Compound	Space group	Case	Functional	Magnetic moment [μB per atom]
MnFe2Ga	Immm	(010) surface, 10.0 Å film	PBEsol	1.58